Simulation summary

Ti3GaC (titanium gallium carbide) (Cmcm), Au at infinite dilution
functional: DFT (r2SCAN)
solution enthalpy ΔH_sol of gold: -1.05 eV
solution energy of Au at the solubility limit: 0.30 eV
misfit volume of Au: 2.4 Å3

Ti3InC2 MAX phase, Au at infinite dilution
functional: DFT (r2SCAN)
solution enthalpy ΔH_sol of gold: -0.67 eV
solution energy of Au at the solubility limit: -0.07 eV
misfit volume of Au: -3.6 Å3

FeCo8 intermetallic (I4/mmm), Au at infinite dilution
functional: DFT (r2SCAN)
solution enthalpy ΔH_sol of gold: 0.59 eV
solution energy of Au at the solubility limit: 0.59 eV
misfit volume of Au: 6.1 Å3